At the r2SCAN+rVV10 level, dicobalt hexacarbonyl tert-butylacetylene adsorbed on hydroxylated monoclinic HfO2(-111), with 2.3 terminal OH, 2.3 bridging OH and 2.3 H2O per nm² (non-dissociative adsorption, θ = 0.76 nm⁻²) shows a shortest bond from adsorbate O to surface Hf of 2.61 Å, a largest change in Co–C bond distance upon adsorption of -0.023 Å and a largest change in C–O bond distance upon adsorption of 0.013 Å.